r2SCAN meta-GGA run on Ag2CdGeTe4 (space group I-42m) (remark: doubtful: the gap is so narrow that the bands may be crossed or inverted) finished: calculated energy gap = 0.1 eV
DFT (PBEsol) run on HfN4TiV2 (space group Pmm2), -0.8% uniaxial strain along [001] finished: calculated energy gap = 0.0 eV
optPBE-vdW run on C4Cl6Ge2O4Ru (space group P2_1/c), at 2 GPa finished: calculated energy gap = 3.1 eV
LAK run on Mo2Si2V (space group P4/mbm), +1.2% biaxial strain in the (001) plane finished: calculated energy gap = 0.0 eV